Calculated properties

r²SCAN + T-matrix predicts that interstitial Si in BN in F-43m (neutral) (remark: not checked against measurements) has a frequency of resonant phonon scattering of 5.4 THz.
DFT-r2SCAN predicts that an In atom (bonded to 6 O and 1 H; to 6 O without the defect; 2.03 Å from the defect) at interstitial H (charge -1; as H on metal; nearest metals In at 1.9 Å, In at 2.0 Å, In at 2.9 Å, In at 3.0 Å and In at 3.2 Å) in amorphous form of In2O3 (remark: such values missed their lab check, which had only other elements; a learned potential made the glass; usually not the lowest form at this charge; the sign means little, as η is near 1) has an indium-115 quadrupolar coupling C_Q of -109 MHz and a quadrupolar asymmetry parameter ηQ of 0.91.
ωB97M-V//ωB97X-D3(BJ) predicts that the gas-phase dissociative ionization e⁻ + GeH3Et → GeH3 + C2H5⁺ + 2 e⁻ (remark: not checked against measurements) has a 0 K thermochemical limit for the reaction of 11.13 eV.
r²SCAN on r²SCAN+rVV10 geometries gives intact adsorbed HfCp(NMe2)3 on surface-hydroxylated m-HfO2(-111) (2.3 OH_t and 2.3 OH_br per nm²) (coverage 0.76 per nm²) an adsorbate-induced vacuum level shift relative to the adsorbate-free surface of -1.01 eV.
harmonic transition-state theory on rev-vdW-DF2 gives the decomposition of adsorbed Rh(CH3C(O)CC(CH3)O)(CO)2 to adsorbed Rh(CO)2 and CH3C(O)CC(CH3)O species on the Al/Rh-terminated (110) surface of RhAl (remark: this method missed its lab check on barriers) a log10 of the rate constant of the forward reaction in s⁻¹ at 200 °C of 11.6, a log10 of the rate constant of the forward reaction in s⁻¹ at 300 °C of 11.7, a log10 of the rate constant of the forward reaction in s⁻¹ at 400 °C of 11.8 and a log10 of the backward rate constant in site⁻¹ s⁻¹ at 300 °C and unit coverages of 6.5.
transition-state theory on r²SCAN+rVV10 predicts that the reaction Si-C + NH3 → Si-NH2 + H-C of one molecule with one Si-C bond in organosilicate glass (SiCOH) with CH2 as a quarter of its bridges (modelled as Si32C16O48H32) (at one 1.85 Å bond picked as typical, with the attacked Si bonded to 2 O and 2 C, and the leaving C to 2 H and 2 Si at angles of 110°, 110° and 111° to the bond) (remark: not checked against measurements; the glass is a bond-switching model; may be several orders of magnitude too high; no tunnelling or back reaction) has a log10 of the first-order rate constant in s⁻¹ at 25 °C for a molecule adjacent to the bond of -32.7 and a log10 of the reaction rate per bond in s⁻¹ at 25 °C, in equilibrium with the gas at 1 bar of -32.7.
DFT-r2SCAN predicts that cubic indium phosphide in F-43m (in tension along [110], other stresses relaxed) (remark: on a k-mesh that may miss the band edges) has a calculated band gap at 12.5% tensile strain of 0.53 eV, a calculated band gap at 15% tensile strain of 0.51 eV, a calculated band gap at 17.5% tensile strain of 0.37 eV, a calculated band gap at 20% tensile strain of 0.20 eV, a calculated band gap at 22.5% tensile strain of 0.00 eV and a calculated band gap at 24.1% tensile strain of 0.00 eV.
r²SCAN+rVV10//rev-vdW-DF2 gives the splitting of surface-bound HCHO into surface-bound CH2 and O on the ruthenium (0001) surface already carrying 1.9 ethylcyclopentadienyl ligands per square nanometer (1.59 nm² cell) (remark: not checked against measurements) an energy of reaction with all species adsorbed separately of -1.23 eV.
r²SCAN with HSE06 band edges predicts that a Be substitutional on Mg in rock-salt magnesium oxide has a maximum stable charge state of 1 e and a lowest stable charge state q of 0.00 e.
DFT-r2SCAN predicts that a Ga atom (bonded to 4 O; 3.55 Å from the defect) at an O vacancy (charge +2; the missing O was bonded to 2 In and 1 Zn; nearest metals Zn at 2.0 Å, In at 2.1 Å, In at 2.3 Å, Zn at 2.7 Å and Zn at 3.1 Å) in amorphous form of InGaZnO4 (remark: not checked against measurements; a learned potential made the glass; without the cell's charged background, about 0.2 eV higher per unit of positive charge; with the core hole its sign may differ) has a Ga 1s binding energy shift without final-state effects, relative to the Ga average in the defect-free film of -0.11 eV and a ΔEB(Ga 1s, initial state) with respect to the same site in the defect-free cell of -0.06 eV.
r²SCAN ΔSCF on HSE06 geometries gives the mean line of the regular O atoms inside the amorphous HfO2 in a stack of HfO2/SiO2 (La-doped) on Si(001) (remark: one small model of the interface; includes this model's interface dipole) an O 1s core-level shift (CLS) from the average BE inside the amorphous SiO2 covering the channel's upper face of -2.19 eV.
RPBE on rescaled r²SCAN geometries predicts that one F atom captured by the Ni monovacancy in cubic trinickel aluminide in Pm-3m (F next to 1 Al and 2 Ni, including the vacancy's formation, F taken from HF with release of H2, removed Ni referred to the pure element) (remark: not checked against measurements; run without spin, though r2SCAN would give the crystal moments) has a dissolution energy neglecting zero-point vibrations of 2.93 eV and a solution energy including r2SCAN zero-point energy of 2.87 eV.
rev-vdW-DF2 gives the surface reaction SiBr3I(a) → SiBr2I(a) + Br(a) on the Si termination of hexagonal MoSi2(10-11) (remark: the surface itself rearranges) a silicon-bromine distance in the activated complex (bond being broken) of 2.56 angstrom, a ν_imag of the transition state (magnitude, slab frozen) of 25 cm⁻¹, a transition-state net Bader charge of the adsorbate of -0.38 e and a ZPE difference between transition state and initial state of -0.03 eV.
r²SCAN+rVV10 gives the reaction O-H* + Ru(PhEt)(Et-chd) → O-Ru(Et-chd)(PhEt·H)* (Ru(PhEt)(Et-chd) = (1-ethyl-1,4-cyclohexadiene)(ethylbenzene)ruthenium) on OH-covered Cu2O(100) (5.6 bridging OH per nm²), a model for native Cu oxide (1.43 nm² cell) (remark: not checked against measurements) a reaction energy from the separated reactants to the adsorbed products of -0.32 eV.
PBE0-D3(BJ) gives the gas-phase reaction ZrCp2Cl2 + NH3 → ZrCpCl2(NH2) + CpH an imaginary frequency of the transition state (absolute value) of 682 cm⁻¹, an internuclear distance of the partially broken N-H bond in the activated complex of 1.558 angstrom, an internuclear distance of the partially broken Zr-C bond in the activated complex of 3.873 angstrom, a dTS(C-H), forming bond of 1.245 angstrom and a dTS(Zr-N), forming bond of 2.134 angstrom.
r²SCAN + T-matrix and Boltzmann transport predicts that an In substitutional on B in zinc-blende boron arsenide (neutral, 1e20 defects/cm³) (remark: this method missed its lab check) has a lattice thermal conductivity κL at 300 K in the mass-only approximation for defect scattering of 148 W/(m K) and a lattice thermal conductivity κL at 300 K including only the force-constant perturbation of the defect of 174 W/(m K).